Simulation summary

formula; theory; remark; result
Immm Na2PtO2(010) on a Pa-3 RuTe2(110) substrate, fit 2; r²SCAN+rVV10 with HSE06 band edges; -; "valence band discontinuity ΔE_v (positive if higher in the film) -0.112 eV; conduction band discontinuity ΔE_c (positive if higher in the film) 2.38 eV"
Fm-3m CsH(100) on a Pm-3m BaSnO3(110) substrate, fit 2; r²SCAN+rVV10 with HSE06 band edges; -; "valence band discontinuity ΔE_v (positive if higher in the film) 2.23 eV; conduction band discontinuity ΔE_c (positive if higher in the film) 2.86 eV"
I4/mmm CsAuCl3(001) grown on I4/mmm Ca4Sb2O(001); r²SCAN+rVV10; -; "work of separation W_sep 0.215 J m-2; closest atomic contact across the interface 2.82 angstrom; interface dipole Δ -0.0132 eV"
R-3m Bi(01-15) grown on Fm-3m BaS(100); r²SCAN+rVV10; -; "closest atomic contact across the interface 3.16 angstrom; interface dipole Δ 0.732 eV"
Fm-3m ErAs(100) grown on Pnma GeSe(001); r²SCAN+rVV10; this method failed a lab check: work of separation; work of separation W_sep 0.434 J m-2
a-Al2O3 with a PtTa metal gate; r²SCAN with HSE06 band edges; "a learned potential made the glass; doubtful"; Schottky barrier Φ_p 4.07 eV
I4_1/amd TaBO4(100) grown on P6_3/mmc MoTe2(0001); r²SCAN+rVV10; -; "work of separation W_sep 0.359 J m-2; closest atomic contact across the interface 3.22 angstrom; interface dipole Δ 0.0375 eV"
F-43m InP(110) on a Fdd2 Ba3P4(110) substrate; r²SCAN+rVV10 with HSE06 band edges; -; "valence band discontinuity ΔE_v (positive if higher in the film) -0.717 eV; conduction band discontinuity ΔE_c (positive if higher in the film) -0.405 eV"
LiYF4(112) (scheelite type) with a Mo(110) overlayer; r²SCAN+rVV10; -; interfacial spacing d 2.02 angstrom
In0.1875Al0.625Ga0.1875P/GaAs0.3125P0.6875, (001) orientation, at the in-plane lattice constant of GaAs; HSE06 + SOC; -; "conduction band discontinuity ΔE_c (positive if higher in the second layer) 0.215 eV; valence band discontinuity ΔE_v (positive if higher in the first layer) -0.559 eV; theoretical band gap of the first layer 2.00 eV; theoretical band gap of the second layer 1.66 eV"
Pm-3m AuZn(110) grown on I-42d AgInTe2(110); r²SCAN+rVV10; -; "closest atomic contact across the interface 2.64 angstrom; interface dipole Δ 0.185 eV"
C2/c Pd5B2(100) grown on P6_3/mmc Ru(10-10), fit 3; r²SCAN+rVV10; -; "work of separation W_sep 4.14 J m-2; closest atomic contact across the interface 2.07 angstrom; ΔΦ (film relative to the substrate) -0.0823 eV"
Fm-3m HoAs(100) grown on Pa-3 ZnSe2(100), fit 2; r²SCAN+rVV10; -; "closest atomic contact across the interface 2.43 angstrom; interface dipole Δ -0.512 eV"
Fm-3m Au(111) on Immm Na2PtO2(001); r²SCAN+rVV10; this method failed a lab check: work of separation; work of separation W_sep 0.823 J m-2
P6_3/mmc Mg(0001) grown on F-43m BAs(110); r²SCAN+rVV10; this method failed a lab check: work of separation; work of separation W_sep 1.67 J m-2
P6_3mc ZnO(10-10) on a Pna2_1 CdP2(100) substrate, fit 3; r²SCAN+rVV10 with HSE06 band edges; -; "valence band discontinuity ΔE_v (positive if higher in the film) -1.75 eV; conduction band discontinuity ΔE_c (positive if higher in the film) -1.34 eV"